reaction Ru(cymene)(tmm)* → Ru(cyclo[C(CH(CH3)2)CHCHC(CH2)CHCH])(tmm)* + H* on Ru(0001) precovered with 10.1 H per nm², 1.59 nm² cell, cymene: p-cymene, tmm: trimethylenemethane
functional: harmonic transition-state theory on RPBE//rev-vdW-DF2
remark: the search may have missed a lower arrangement of the layer; may be too fast, as any rise to the separated fragments isn't counted; the reactant is unbound in this method, so this means little
log10 of the forward rate constant in s⁻¹ (200 °C): 11.4
log10 of the forward rate constant in s⁻¹ (300 °C): 11.7
log10 of the forward rate constant in s⁻¹ (400 °C): 11.9

loss of one O atom from adsorbed MoO₂Cl₂ to the Mo(110) surface, leaving MoOCl₂* and O*, at a silicon precoverage of 10.7 atoms per nm², A = 1.12 nm²
functional: harmonic transition-state theory on optB88-vdW//rev-vdW-DF2
remark: the same calculation in rev-vdW-DF2 missed its lab check on clean surfaces' barriers; an adsorbed state may be short-lived; the barrier may be too high, as the path starts above the reactants' lowest state; the saddle has no imaginary mode on a rigid slab; the surface itself rearranges; may be too fast, as any rise to the separated fragments isn't counted
log10 of the forward rate constant in s⁻¹ (200 °C): 6.2
log10 of the forward rate constant in s⁻¹ (300 °C): 7.3
log10 of the forward rate constant in s⁻¹ (400 °C): 8.1